ordered Cd₀.₆Hg₀.₄S₀.₆Se₀.₄ (R3m)
functional: PBE
V/N: 28 Å³/atom